First-principles data

With r2SCAN on r2SCAN+rVV10 geometries, we obtain for a C atom (bonded to 2 O) of intact adsorbed CO2 on F-terminated monoclinic HfO$_2$(001) (7.6 bridging F/nm²) (adsorption density 0.95 nm⁻²) (remark: one of several forms of this termination; the surface is metastable, as it has a lower form) a ground-state partial charge on C from Bader analysis of 2.25 e.
With r2SCAN on r2SCAN+rVV10 geometries, we obtain for a C atom (in C6H18N3Si; bonded to 2 H and N, and to Si of the surface) of reacted SiH(NMe2)3 (split into C6H18N3Si (on N and Si) and H (on N)) on bare (0001) β-Si$_3$N$_4$ (adsorption density 0.67 nm⁻²) (remark: the surface is metastable, as it has a lower form; other products may be lower) a ground-state partial charge on C from Bader analysis of -0.25 e, a Q$_{Bader}$ of C (final state, incl. core-hole charge) of -0.98 e and an increase in the adsorbate's Bader electron population with the core hole (an overestimate of the charge transfer) of 0.24.
Calculations on a C atom (bonded to 2 C and N) of intact adsorbed aniline on bare Si(111), with adatoms and rest atoms (2×2) (adsorption density 0.65 nm⁻²) with r2SCAN on r2SCAN+rVV10 geometries (remark: the real surface's full reconstruction is left out) yield a ground-state partial charge on C from Bader analysis of 0.24 e, a Q$_{Bader}$ of C (final state, incl. core-hole charge) of -0.80 e and an increase in the adsorbate's Bader electron population with the core hole (an overestimate of the charge transfer) of 0.40.
With r2SCAN on r2SCAN+rVV10 geometries, we obtain for a C atom (bonded to 2 H and 2 C; one of 4 alike) of intact adsorbed HexSH on adsorbate-free Cu(111) (adsorption density 0.67 nm⁻²) a ground-state partial charge on C from Bader analysis of 0.00 e, a Q$_{Bader}$ of C (final state, incl. core-hole charge) of -1.07 e, an increase in the adsorbate's Bader electron population with the core hole (an overestimate of the charge transfer) of 0.31 and a highest minus lowest initial-state C 1s core-level shift (CLS) among like atoms of 0.64 eV.
Calculations on a C atom (in a molecule with no bond to the surface; bonded to 3 H and N; one of 4 alike) of intact adsorbed Zr(NEtMe)4 on α-cristobalite SiO2(101) with 4.9 single silanols per nm² (coverage 0.61 per nm²) with r2SCAN on r2SCAN+rVV10 geometries (remark: at best metastable, as a reacted form is lower) yield a ground-state partial charge on C from Bader analysis of 0.44 e, a Q$_{Bader}$ of C (final state, incl. core-hole charge) of -0.74 e, an increase in the adsorbate's Bader electron population with the core hole (an overestimate of the charge transfer) of 0.06 and a highest minus lowest initial-state C 1s core-level shift (CLS) among like atoms of 0.30 eV.